Compound; Space group; Theory; Result
titanium nickel palladium antimonide (Ti3Ni2Pd2Sb4); #6; HSE06; calculated band gap 0.00 eV
NbPtAu; Cmcm; r²SCAN; "Nb 4d orbital occupancy per atom 4.3; Nb 4d-band center vs. EF (occupied states) -2.77 eV; Pt 5d orbital occupancy per atom 8.8; Pt 5d-band center vs. EF (occupied states) -3.99 eV; Au 5d orbital occupancy per atom 9.6; Au 5d-band center vs. EF (occupied states) -5.17 eV"
francium lead fluoride (FrPb2F5); #139; r²SCAN+rVV10; "Fr-site Vzz 3.38 ×10²¹ V/m²; quadrupole asymmetry parameter for francium 0.00; Pb-site Vzz 2.00 ×10²¹ V/m²; quadrupole asymmetry parameter for lead 0.00"
silver indium fluoride (Ag3InF8); #1; r²SCAN; "me* at 11° from [10−1] 0.43 mₑ; me* at 23° from [101] 0.81 mₑ; effective electron mass along b* 11 mₑ"
Pd5AuGe; P4/mmm; r²SCAN; "mean atoms-in-molecules (AIM) basin volume for Pd 16.3 Å3; mean atoms-in-molecules (AIM) basin volume for Au 17.9 Å3; mean atoms-in-molecules (AIM) basin volume for Ge 12.1 Å3"
barium nickel copper silicide (Ba2Ni3CuSi2); #156; r²SCAN; "shear modulus 31.0 GPa; Young modulus 82.1 GPa; lateral contraction ratio ν 0.32; density 5.90 g/cm^3; modulus of hydrostatic compression 74.9 GPa; AU 3.1"
Zr2Ru5SiB2; #127; r²SCAN; "real part of the dielectric function at 633 nm 14; Im(ε) at 633 nm 21"
CuBSe2; #12; r²SCAN; "ε2^inter(3 eV) 2.3; ε2^inter(5 eV) 6.2"
(C12H14N2)Cl2; P-1; r²SCAN+rVV10; energy spacing of the two uppermost valence bands 0.06 eV
AgIr2S4; Fd-3m; r²SCAN; "shear modulus 30.9 GPa; Young modulus 85.1 GPa; lateral contraction ratio ν 0.38; density 7.94 g/cm^3; modulus of hydrostatic compression 115 GPa; AU 0.20"
hafnium gallium carbide (Hf2GaC); #160; r²SCAN; "reflectance at 450 nm 41 %; reflectance at 550 nm 42 %; reflectance at 633 nm 49 %; reflectance at 650 nm 49 %"
Hf2PN; #194; r²SCAN; "mean net atomic charge of Hf from Bader analysis 1.83 e; mean net atomic charge of P from Bader analysis -1.67 e; mean net atomic charge of N from Bader analysis -1.99 e"
La4PtN2Te2; C2/m; r²SCAN+rVV10; K0 59 GPa
LiScTeSe; #156; r²SCAN+rVV10; "Sc quadrupolar coupling constant CQ (absolute value) 2.24 MHz; frequency of the uppermost Sc NQR line 0.481 MHz; Te-site Vzz -0.059 ×10²¹ V/m²; quadrupole asymmetry parameter for tellurium 0.00; Se-site Vzz -0.95 ×10²¹ V/m²; quadrupole asymmetry parameter for selenium 0.00"
Ca2Zn7 intermetallic; #166; r²SCAN; "mean atoms-in-molecules (AIM) basin volume for Ca 14.2 Å3; mean atoms-in-molecules (AIM) basin volume for Zn 18.9 Å3"
francium manganese iodide (Fr3Mn2I8); #166; r²SCAN+U+rVV10; manganese site moment 4.39 μB
Cs3Cd2GeCl9; #164; r²SCAN+rVV10; "Cd-site Vzz 0.086 ×10²¹ V/m²; quadrupole asymmetry parameter for cadmium 0.00; Ge-site Vzz 0.35 ×10²¹ V/m²; quadrupole asymmetry parameter for germanium 0.00; Ge quadrupolar coupling constant CQ (absolute value) 1.66 MHz; frequency of the uppermost Ge NQR line 0.277 MHz"
MoPd5Cu4 intermetallic; #123; r²SCAN; DOS at the Fermi level 0.53 per eV per atom
MnRh4Ga5 intermetallic; #123; r²SCAN; "Mn 3d orbital occupancy per atom 5.8; Mn 3d-band center vs. EF (occupied states) -2.51 eV; Rh 4d orbital occupancy per atom 8.4; Rh 4d-band center vs. EF (occupied states) -3.12 eV; Ga 4s orbital occupancy per atom 1.0; Ga 4s-band center vs. EF (occupied states) -7.98 eV"
T-Mg3Mn2Al18; -; r²SCAN; site-averaged Mn spin moment (incl. induced contributions) 1.79 μB
ScNiSn; Pnma; r²SCAN; "stiffness matrix element C11 156 GPa; stiffness matrix element C12 54.1 GPa; stiffness matrix element C13 67.9 GPa; stiffness matrix element C22 176 GPa; stiffness matrix element C23 123 GPa; stiffness matrix element C33 181 GPa"
Zn2B2O5; #2; r²SCAN; modulus of hydrostatic compression 119 GPa
strontium lanthanum gold germanide (SrLaAuGe); #216; r²SCAN; ΔHf -0.81 eV atom⁻¹
Ca6IrAu intermetallic; #163; r²SCAN; average volume per atom 35.3 Å³ per atom
Y4Al5Si2; P2/m; r²SCAN; "unscreened intraband plasma energy 3.31 eV; lowest unscreened intraband plasma energy over electric-field directions 2.80 eV; energy of the lowest-lying plasmon 14.37 eV; quasi-static Q_LSPR (−ε1/ε2) at 633 nm 0.03; percentage of solar radiation absorbed by an opaque slab 44 %; daylight transmittance of a 10 nm film 25 %"
triclinic Ag2Mo2O7; -; r²SCAN; "mean atoms-in-molecules (AIM) basin volume for Ag 18.4 Å3; mean atoms-in-molecules (AIM) basin volume for Mo 9.2 Å3; mean atoms-in-molecules (AIM) basin volume for O 13.3 Å3"
thallium mercury tin iodide (Tl2HgSnI4); #12; r²SCAN+rVV10; ΔHf -0.54 eV atom⁻¹
palladium selenide (Pd5Se); #65; r²SCAN; "Se-site Vzz 5.03 ×10²¹ V/m²; quadrupole asymmetry parameter for selenium 0.27"
Ni6Zn2Ge; P-62m; r²SCAN; "Drude plasma frequency 4.74 eV; Fermi-surface rms average of vF 3.67 ×10⁵ m/s; product of electrical resistivity ρ and carrier mean free path λ 9.00 ×10⁻¹⁶ Ω m²; lowest plasma frequency ωp 4.51 eV; ωp,max 5.17 eV; ρλ product along the best axis 6.50 ×10⁻¹⁶ Ω m²"
CeRhAl intermetallic; #62; r²SCAN; "ρλ product along the least favorable axis 42.7 ×10⁻¹⁶ Ω m²; spin polarization of the current -32 %"
NiRhPdPt intermetallic; #119; r²SCAN; ΔHf -0.01 eV atom⁻¹
Ta2PdPt intermetallic; #65; r²SCAN; "small-sphere absorption in water over the 400–700 nm range 16 μm²/μm³; small-sphere absorption in water over the 700–1350 nm range 4.4 μm²/μm³"